{"compound": "V8MoW3Ni4", "space_group": "No. 139", "method": "BEEF-vdW", "remark": "doubtful: it includes the strain energy of another functional's geometry", "formation energy referenced to the P4/mmm phases of V2MoNi and V2WNi [meV per atom]": 0.085}